Q: What does PBE+D3(BJ) give for a sheet of Bi3SbTe6 [Cm] (1 layer)?
A: The cleavage energy is 0.45 J/m2.

Task: estimate the PBE result for the (112̄0) face of In₅NP₂As₂ [R3m, No. 160] (film thickness 6.2 Å).
Answer: surface energy 0.46 J/m2